First-principles data

| Crystal | Case | Functional | Remark | ¹⁷O NMR quadrupolar coupling parameter C_Q [MHz] |
|---|---|---|---|---|
| low-density amorphous InGaZnO4 (4.75 g/cm³) | O atom (bonded to 2 In and 1 Ga at 1.90 to 2.20 Å), defect-free, quenched sample 8 | LAK on r2SCAN geometries | such values missed their lab check; a learned potential made the glass | 4.89 |